Simulation summary

Calculations on a Si substitutional on Se in MgSe₄Zn₃ (space group P4̄3m, cubic) (an ordered alloy) with r2SCAN yield a distance from the Si atom to its nearest neighbour, Se (charge +4) of 2.34 Å, a displacement of the Si atom from the lattice site (charge +4) of 2.44 Å, a distance from the Si atom to its nearest neighbour, Zn (charge +2) of 2.27 Å and a displacement of the Si atom from the lattice site (charge +2) of 1.82 Å.